DFT results

BiRhLa3 (space group Cmcm) by r2SCAN+rVV10 → n(Bi 6s) per atom summed over filled states 1.6, occupied Bi 6s band centre relative to EF -10.76 eV, n(Bi 6p) per atom summed over filled states 3.6, occupied Bi 6p band centre relative to EF -2.34 eV